Computed values

r2SCAN+rVV10 gives 1T-ZrSe$_2$ a splitting of the top two valence bands of 0.00 eV.
r2SCAN+rVV10 gives RbK2Au3Sb2 in R-3m a splitting of the top two valence bands of 0.00 eV.
r2SCAN predicts that BaLaScO4 in I4mm has a splitting of the top two valence bands of 0.08 eV.
r2SCAN+rVV10 gives monoclinic SeS in C2 a splitting of the top two valence bands of 0.68 eV.
r2SCAN+rVV10 predicts that monoclinic Ag$_2$BaSiSe$_2$S$_2$ in C2 has a splitting of the top two valence bands of 1.34 eV.
r2SCAN predicts that orthorhombic CaB$_2$S$_4$ in Cccm has a splitting of the top two valence bands of 0.00 eV.
r2SCAN gives monoclinic Sr$_2$V$_2$O$_{13}$Se$_3$ in P2$_1$/c a splitting of the top two valence bands of 0.00 eV.
r2SCAN predicts that trigonal IrLaNa$_2$H$_8$ in P$\bar{3}$m1 has a splitting of the top two valence bands of 1.22 eV.
r2SCAN predicts that AlPO4·2H2O in P21/c has a splitting of the top two valence bands of 0.00 eV.
r2SCAN+rVV10 gives K3Na2SnBi3 in Ibca a splitting of the top two valence bands of 0.00 eV.
r2SCAN predicts that orthorhombic AlInCaS$_4$ in Cmcm has a splitting of the top two valence bands of 0.07 eV.
r2SCAN+rVV10 gives orthorhombic AlInCa$_2$Se$_5$ in Cmc2$_1$ a splitting of the top two valence bands of 0.01 eV.
r2SCAN+rVV10 gives orthorhombic Pb$_2$CaBaCl$_8$ in Pmmm a splitting of the top two valence bands of 0.26 eV.
r2SCAN+rVV10 predicts that rhombohedral CdMgSe$_2$ in R3m has a splitting of the top two valence bands of 0.00 eV.
r2SCAN gives Sr7Ir4O15 in P21 a splitting of the top two valence bands of 0.00 eV.
r2SCAN+rVV10 gives monoclinic Sn$_3$CaSe$_4$ in Pm a splitting of the top two valence bands of 0.18 eV.